We ran r²SCAN on Zn₂MnS₃ (zinc manganese sulfide) (No. 9) and found that its ΔE_hull is 13 meV per atom, its cohesive energy is 3.52 eV per atom and its theoretical density is 3.86 g/cc.